First-principles data

- In5AlP2As4 (R3): MACE-MPA-0 (machine-learned potential) elastic constant C44 22.86 GPa, highest zone-centre vibration of the computed cell 362.0 cm⁻¹, Poisson's ratio (Hill average) 0.313, Vickers hardness (empirical estimate) 3.870 GPa, longitudinal speed of sound in a polycrystal 4.405 km/s, transverse speed of sound in a polycrystal 2.298 km/s
- GeSi₂ (Fddd): AM05 volume 16 Å³/atom
- WFr₂OCl₅ (I4mm), +3% biaxial strain in the (001) plane, other dimensions held: r²SCAN (remark: doubtful: the average over energy may be far from the value at the Fermi level itself, and can even change the other way) density of states within about 0.2 eV of the Fermi level 0.552 states/eV per atom
- ordered Sr₀.₅Ca₀.₅S (R3̄m): PBEsol on HSE06 bands+SOC electron mobility at 300 K (mean over directions) 61.15 cm²/(V s), electron mobility at 300 K (in the basal plane) 60.95 cm²/(V s), electron mobility at 300 K (along c) 61.55 cm²/(V s), electron mobility at 300 K (in the strained plane, on average) 61.25 cm²/(V s), electron mobility at 300 K (normal to the strained plane) 60.95 cm²/(V s)
- ScPtGa (P-6m2): PET-MAD-S 1.6 (machine-learned potential) volume 17 Å³/atom
- MoCl6 (P-31m), at 0.5 GPa: LDA lowest optical phonon at the zone centre (negative if imaginary) 83.17 cm⁻¹
- Ti₄Si₂CN (P3̄m1): HSE06 (remark: doubtful: it includes the strain energy of another functional's geometry) energy of formation -1.1 eV/atom
- AlTi₃Zr₂ (R3̄m): BEEF-vdW energy of formation -0.1 eV/atom